Calculated properties

## Sc₆SiSe₅ in C2/m, #12
r2SCAN results
λ⟨ω²⟩ (r2SCAN, with any SOC correction): 151 meV²
ω_log (r2SCAN, with any SOC correction): 19.3 meV

## Hf₂CN in R3̄m, #166
Eliashberg theory (on r2SCAN's linear response, with PBEsol's spin-orbit correction) results
λ⟨ω²⟩ (r2SCAN, with any SOC correction): 1012 meV²
ω_log (r2SCAN, with any SOC correction): 32.4 meV